AgCuO2 (P21/c), +5.4% shear strain between [100] and [010] by vdW-DF-cx -> strain energy 3.922 meV per atom, shear stress 2.083 GPa
Al2Ni8P (No. 71), +2.4% uniaxial strain parallel to [100] by MACE-MPA-0 (machine-learned potential) -> strain energy 4.923 meV per atom, uniaxial stress (+ tensile, − compressive) 5.637 GPa
MoNbS4, atomically thin sheet, in-plane ε_xx = ε_yy = +1% by SevenNet-l3i5 (machine-learned potential) -> strain energy 2.690 meV per atom, mean in-plane 2D stress (positive = tensile) 1.377 N/m
GeSiTa (No. 151), -0.8% uniaxial strain parallel to [0001] by PET-OMAD-S (machine-learned potential) -> strain energy 0.975 meV per atom, uniaxial stress (+ tensile, − compressive) -2.611 GPa
AuBaMg (No. 189), +1.5% uniaxial strain parallel to [11-20] by DFT (PBEsol) -> strain energy 0.245 meV per atom, uniaxial stress (+ tensile, − compressive) 0.181 GPa
GeO6PbSe (No. 149), +1.5% uniaxial strain parallel to [0001] by MACE-MPA-0 (machine-learned potential) -> strain energy 0.999 meV per atom, uniaxial stress (+ tensile, − compressive) 1.612 GPa
Al2MoTi3 (No. 65), -3% equibiaxial strain in (100) by PET-MAD-S 1.6 (machine-learned potential) -> strain energy 23.78 meV per atom, ⟨σ_∥⟩ (tension positive) -8.485 GPa
CGe (No. 194), -2.4% uniaxial strain parallel to [0001] by r2SCAN+rVV10 -> strain energy 1.196 meV per atom, uniaxial stress (+ tensile, − compressive) -0.877 GPa
D019 Fe3Ga, +3% equibiaxial strain in (0001) by CHGNet 0.3.0 (machine-learned potential) -> strain energy 9.664 meV per atom, ⟨σ_∥⟩ (tension positive) 4.010 GPa
Ge3Sc5 (No. 193), -3% equibiaxial strain in (0001) by PET-OMAD-S (machine-learned potential) -> strain energy 26.11 meV per atom, ⟨σ_∥⟩ (tension positive) -7.593 GPa
CSbV2 (No. 194), +1.5% equibiaxial strain in (0001) by PET-MAD-S 1.6 (machine-learned potential) -> strain energy 5.537 meV per atom, ⟨σ_∥⟩ (tension positive) 4.411 GPa
CaF6In (No. 225), ε_biax = +3% in the (001) plane, all other strains zero by MACE-MPA-0 (machine-learned potential) -> strain energy 4.938 meV per atom, ⟨σ_∥⟩ (tension positive) 1.219 GPa
Co3Fe2Pt (No. 164), +1.2% uniaxial strain parallel to [0001] by EAM (force field) -> strain energy 1.550 meV per atom, uniaxial stress (+ tensile, − compressive) 3.555 GPa
Pt7Ni (Fm-3m), -2% uniaxial strain along [111] by HSE06 hybrid DFT (remark: doubtful: the cells may be in different spin or electronic states, so their differences needn't come from the stated change) -> strain energy -74.30 meV per atom, uniaxial stress (+ tensile, − compressive) -6.771 GPa
Pd2CoNiSb8 (P-1), +1.5% biaxial strain in the (001) plane, other dimensions held by SevenNet-0 (machine-learned potential) -> strain energy 5.809 meV per atom, ⟨σ_∥⟩ (tension positive) 2.725 GPa
Pb2Sn2S3Te (Pmm2), -2.4% uniaxial strain along [100] by BEEF-vdW -> strain energy 2.717 meV per atom, uniaxial stress (+ tensile, − compressive) -1.190 GPa
ordered Cs0.5Rb0.5VN2 (No. 216), -3.6% equibiaxial strain in (001) by MS-PBEl -> strain energy 18.99 meV per atom, ⟨σ_∥⟩ (tension positive) -4.413 GPa
MoSe2 (C2/m), +0.75% biaxial strain in the (100) plane by DFT-LDA -> strain energy 1.374 meV per atom, ⟨σ_∥⟩ (tension positive) 1.462 GPa
Fe4CoPd2Ni (I4/mmm), +2.4% biaxial strain in the (001) plane by DFT-LDA -> strain energy 9.570 meV per atom, ⟨σ_∥⟩ (tension positive) 5.432 GPa
Mg6SSeTe4 (No. 156), sheared by +2.25% between the [0001] and [11-20] axes by SevenNet-l3i5+D3(BJ) (machine-learned potential) -> strain energy 0.533 meV per atom, shear stress 0.256 GPa
L21 AlCu2Ti, ε_biax = +2.4% in the (111) plane, all other strains zero by EAM (force field) -> strain energy 7.887 meV per atom, ⟨σ_∥⟩ (tension positive) 3.543 GPa
As5BGa2In2 (No. 8), -1% uniaxial strain parallel to [100] by MACE-MPA-0 (machine-learned potential) -> strain energy 0.681 meV per atom, uniaxial stress (+ tensile, − compressive) -0.922 GPa
FeNiPt6 (No. 123), -2% equibiaxial strain in (001) by SevenNet-l3i5 (machine-learned potential) -> strain energy 10.82 meV per atom, ⟨σ_∥⟩ (tension positive) -6.319 GPa
ordered Ba2Sn0.5Ge0.5Bi2 (No. 8), +2.4% equibiaxial strain in (010) by r2SCAN meta-GGA -> strain energy 6.492 meV per atom, ⟨σ_∥⟩ (tension positive) 1.162 GPa
Hf2Ge (I4/mcm), -3% uniaxial strain along [110] by HSE06 hybrid DFT -> strain energy 11.41 meV per atom, uniaxial stress (+ tensile, − compressive) -6.408 GPa
WAu5 (P-62m), +1.2% biaxial strain in the (0001) plane by EAM (force field) -> strain energy 3.180 meV per atom, ⟨σ_∥⟩ (tension positive) 2.372 GPa
Ag2Al (No. 59), -0.5% equibiaxial strain in (001) by EAM (force field) -> strain energy 0.408 meV per atom, ⟨σ_∥⟩ (tension positive) -0.786 GPa
SnGe3O8 (C2/m), +1% uniaxial strain along [100] by rigid-ion Morse (force field) -> strain energy 0.894 meV per atom, uniaxial stress (+ tensile, − compressive) 2.861 GPa
SrFe2Se4 (I4/m), +2.4% biaxial strain in the (001) plane by r2SCAN meta-GGA (remark: doubtful) -> strain energy 5.002 meV per atom, ⟨σ_∥⟩ (tension positive) 1.373 GPa
Cl2CsHgNO3 (No. 194), -0.5% equibiaxial strain in (10-10) by r2SCAN meta-GGA -> strain energy 0.213 meV per atom, ⟨σ_∥⟩ (tension positive) -0.141 GPa
Ag2Co2In3Sb3 (No. 156), -3.6% uniaxial strain parallel to [1-100] by HSEsol+SOC (remark: doubtful) -> strain energy 5.316 meV per atom
ordered Mg0.2Cd0.4Hg0.4Te (No. 119), -2% uniaxial strain parallel to [001] by r2SCAN meta-GGA -> strain energy 0.985 meV per atom, uniaxial stress (+ tensile, − compressive) -0.419 GPa